Simulation summary

Within HSE06, O at the C position paired with a Si-site vacancy in 4H-SiC in P63mc (4H polytype, charge 0, spin 1, on the hexagonal site of C and the quasi-cubic site of Si, about Cs symmetry, nucleus: C with 3 Si at 1.82 to 1.83 Å, 3.3 Å from the atom with the most spin) is found to have an A(¹³C) principal value (smallest in magnitude) of 47.2 MHz, a ¹³C hyperfine principal value A2 (intermediate in magnitude) of 47.8 MHz, a largest-magnitude principal value of the ¹³C hyperfine tensor of 103 MHz and a core-polarization contribution to the ¹³C isotropic hyperfine coupling constant of -20.9 MHz.

Within HSE06 + Boltzmann transport with a constant relaxation time, TaBe3 in R-3m (r2SCAN structure) (remark: the same calculation in r2SCAN missed its lab check on Hall coefficients for a constant mean free path; the mean Hall coefficient's sign depends on the scattering that is assumed) is found to have an ordinary Hall coefficient R0 at 295 K in a weak field parallel to a (negative for electron-like carriers) of 3.96 ×10⁻¹⁰ m³/C, an ordinary part of the weak-field Hall coefficient at 295 K for H//c (RH < 0 if electron-like) of -1.72 ×10⁻¹⁰ m³/C and a low-field ordinary Hall constant at 295 K, averaged over field directions (positive if hole-like) of 2.07 ×10⁻¹⁰ m³/C.